We ran HSE06 on r2SCAN geometries on a Ga atom (bonded to 4 O; 3.51 Å from the defect) at an O vacancy (charge +2; the missing O was bonded to 4 Zn; nearest metals Zn at 2.3 Å, Zn at 2.4 Å, Zn at 2.4 Å, Zn at 3.3 Å and Zn at 3.4 Å) in amorphous InGaZnO4 (remark: such values missed their lab check; a learned potential made the glass) and found that its nuclear quadrupole coupling constant C_Q of ⁷¹Ga is 11.1 MHz.